At the r2SCAN level, SrMoO2N in P4/mmm shows a minimum Mo–N interatomic distance of 1.97 Å, a minimum Mo–O interatomic distance of 1.99 Å and a minimum Sr–O interatomic distance of 2.80 Å.
At the r2SCAN+rVV10 level, monoclinic Te3 Y2 in C2/c shows a minimum Y–Te interatomic distance of 3.05 Å.